DFT results

crystal; space group; system; method; remark; result
hafnon (hafnium orthosilicate); -; Al interstitial (Al(i)); G0W0@r²SCAN + r²SCAN relaxation energies; "a lower state may be missing; an unsure finite-size correction; the host's gap may be too narrow; the carriers probably lie mostly on the host's atoms; not converged with the cell's size; not checked against measurements"; (+/3+) level relative to the valence band maximum 5.22 eV
amorphous In-Ga-Zn oxide (In:Ga:Zn = 3:1:1); -; "O atom (bonded to 2 In and 1 Ga; to 3 In and 1 Ga without the defect; 3.34 Å from the defect) at an O vacancy (charge +2; the missing O was bonded to 2 In and 1 Ga; nearest metals Ga at 1.9 Å, In at 2.2 Å, In at 2.2 Å, In at 3.4 Å and In at 3.8 Å)"; LAK on r²SCAN geometries; "such values missed their lab check; a learned potential made the glass; includes a lasting rearrangement of the glass"; electric quadrupole coupling constant C_Q of the O-17 nucleus -2.49 MHz
free-standing (101)-oriented anatase TiO2 film (I41/amd, 6 cation layers thick); -; clean surface, 2×1 supercell; r²SCAN+rVV10; not checked against measurements; "surface energy γ (mean of both faces) 0.86 J m⁻²; abs. face-to-face vacuum-level offset 0.01 eV"
Ta; Im-3m; (5 5 -2) surface, unreconstructed, vicinal to (110); PBEsol; not checked against measurements; electron work function 4.32 eV
gas-phase reaction [AlMe2(NH2)]2 → 2 AlMe2(NH2); -; -; a collision-limit estimate on CCSD(T)//PBE0-D3(BJ); not checked against measurements; "maximum possible log10 k∞ at 200 °C, k∞ in s⁻¹ -5.7; maximum possible log10 k∞ at 300 °C, k∞ in s⁻¹ -1.2; maximum possible log10 k∞ at 400 °C, k∞ in s⁻¹ 1.9"
initially clean InP(110) after adsorption of 4.1 F atoms per nm²; -; reaction HF(g) → F(surface) + 1/2 H2(g), surface area of 1.47 nm² per cell; r²SCAN+rVV10; "this method missed its lab check on metals; a rebuilt layer, which a real surface needn't reach"; coverage-averaged reaction energy, 0 → this coverage -0.69 eV
amorphous In-Ga-Zn oxide (In:Ga:Zn = 2:1:2); -; "Zn atom (bonded to 3 O; to 4 O without the defect; 2.55 Å from the defect) at an O vacancy holding one H (charge +1; as H on metal; the missing O was bonded to 2 In and 2 Zn; nearest metals In at 2.1 Å, In at 2.3 Å, Zn at 2.5 Å, Zn at 3.1 Å and In at 3.7 Å)"; HSE06 on r²SCAN geometries; "such values missed their lab check; a learned potential made the glass; the sign means little, as η is near 1"; ⁶⁷Zn quadrupole coupling constant (C_Q) -45.6 MHz
4H-silicon carbide; -; Y-on-C substitution (Y(C)), 4H polytype, C k site, charge state +3, off-site Y resembling an interstitial-vacancy pair, free-carrier scattering neglected, directionally averaged; r²SCAN + T-matrix and Boltzmann transport; "this method missed its lab check on dopants that give free carriers; the defect's scattering is probably a little low"; "phononic thermal conductivity at 300 K with 1 × 10¹⁷ defects per cubic centimeter 424 W/(m K); lattice thermal conductivity κ_L (300 K, 1e18 defects/cm³) 390 W/(m K); 300 K lattice thermal conductivity at a defect density of 1E19 cm-3 272 W/(m K); κ_L at 300 K with 1 × 10²⁰ defects/cm³ 125 W/(m K)"